| compound | symmetry | case | method | remark | result |
|---|---|---|---|---|---|
| Ca4NiS6 | R-3c | - | GGA-PBEsol | - | mean atomic volume 20.2 Å3/atom |
| scandium indium nitride (Sc6InN7) | No. 139 | - | HSE | - | computed largest spacing between adjacent energy levels near the Fermi level 1.115 eV; computed HOMO-LUMO energy gap ΔE_HL 1.115 eV |
| ordered Sn0.5Ge0.25Si0.25 | No. 122 | neutral Ge vacancy (VGe), 32-atom cell | HSE | - | computed HOMO-LUMO energy gap ΔE_HL 0.000 eV |
| diiron silicide | No. 123 | Mn replacing Fe (MnFe) (next to 12 Fe and 2 Si), 1 in 16 | GGA-PBEsol | - | density of electronic states g(E) within roughly 0.4 eV on either side of the Fermi level 0.706 states/eV per atom; spin polarization near the Fermi level 38.29 %; total spin magnetic moment of the cell 15.82 μ_B; maximum local spin moment 2.697 μ_B |
| Sr-Ag-Cu compound SrAgCu | - | (11-20) film, about 11 Å thick, with Pd for the outermost Ag | r²SCAN | - | electron work function 3.15 eV |
| Mg-Zr-Zn compound Mg4ZrZn5 | No. 123 | (110) surface plane, 9.1 Å film | LDA (VWN) | - | density of electronic states g(E) within roughly 0.2 eV on either side of the Fermi level 0.470 states/eV per atom |
| La2RuIr3 | P63/mmc | - | GGA-PBEsol | - | mean atomic volume 18.5 Å3/atom |
| manganese cobalt boride (Mn2Co21B6) | No. 225 | - | r²SCAN | - | E_f -0.14 eV/atom |
| niobium vanadium boride (NbVB) | No. 139 | (001) surface plane, 6.5 Å film | HSE | doubtful: it includes the strain energy of another functional's geometry | surface formation energy 3.15 J/m^2 |
| RuSeTe | No. 198 | (001) surface plane, 6.2 Å film | MS0 | - | E_vac − E_CBM 4.01 eV |
| TiAlN2 | I-42d | neutral Ti-on-Al antisite, 32-atom cell | rMS-RPBEl | - | density of electronic states g(E) within roughly 0.4 eV on either side of the Fermi level 0.399 states/eV per atom |
| zinc molybdenum oxide (Zn3Mo2O9) | No. 11 | Fe replacing Mo (FeMo) (site 2 of 2), 1 in 4 | r²SCAN | - | unit-cell edge length a 7.697 Å; b lattice parameter 7.021 Å; unit-cell parameter c 8.216 Å; average bond length at the dopant site (4 nearest neighbors) 1.648 Å; volume change per atom -3.410 % |
| ordered ScTe0.5Se0.5 | No. 166 | - | r²SCAN | - | density of electronic states g(E) within roughly 0.2 eV on either side of the Fermi level 0.560 states/eV per atom; average Fermi velocity 3.291 10⁵ m/s |
| ordered Sn0.125Ge0.25Si0.625 | No. 6 | P replacing Ge (PGe) (next to 3 Si and 1 Sn), 1 in 8 | r²SCAN | - | computed largest spacing between adjacent energy levels near the Fermi level 0.314 eV; computed HOMO-LUMO energy gap ΔE_HL 0.000 eV |
| titanium tantalum selenide (TiTa2Se4) | No. 12 | (110) surface plane, 13.1 Å film | HISS | - | maximum local spin moment 1.543 μ_B |
| sodium lithium indium fluoride (NaLi2InF6) | No. 146 | - | TASK | - | computed largest spacing between adjacent energy levels near the Fermi level 8.029 eV; computed HOMO-LUMO energy gap ΔE_HL 8.029 eV |
| cubic perovskite strontium ferrate(IV) | - | Sn replacing Fe (SnFe), 1 in 7 | r2SCAN+rVV10 | - | density of electronic states g(E) within roughly 0.4 eV on either side of the Fermi level 0.122 states/eV per atom; spin polarization near the Fermi level 17.53 %; total spin magnetic moment of the cell 24 μ_B; maximum local spin moment 3.305 μ_B |
| niobium titanium carbide (NbTi5C6) | No. 164 | neutral interstitial O atom (O_i), 48-atom cell, from the pure elements | MACE-MPA-0 (machine-learned potential) | - | formation energy 1.80 eV |
| Ba5ZnIn2 | Pbam | - | SOGGA | doubtful: it includes the strain energy of another functional's geometry | E_f -0.22 eV/atom |
| TaWS3Se | Pm | neutral H interstitial, 24-atom cell | optB88-vdW | - | density of electronic states g(E) within roughly 0.4 eV on either side of the Fermi level 0.373 states/eV per atom |
| KFeAs | P4/nmm | - | GGA-PBEsol | - | unit-cell edge length a 3.845 Å; unit-cell parameter c 10.30 Å; volumetric mass density 3.705 g/cm³; average nearest-neighbour interatomic distance 2.613 Å; minimum atomic pair distance r_min 2.301 Å |
| iron(III) titanate | No. 15 | Mn replacing Fe (MnFe), 1 in 8 | PBEsol+DMFT | - | largest screened d-shell local moment in the paramagnetic phase 4.686 μ_B; max. d-shell μ_inst 4.717 μ_B |
| hafnium zirconium nitride (Hf3ZrN) | No. 221 | O replacing N (ON), 1 in 8 | r²SCAN | - | density of electronic states g(E) within roughly 0.4 eV on either side of the Fermi level 0.794 states/eV per atom |
| iron trigallide | No. 136 | Sc replacing Ga (ScGa) (2-fold site), 1 in 24 | DFT-LDA | doubtful: it includes the strain energy of another functional's geometry | substitution energy -0.01 eV |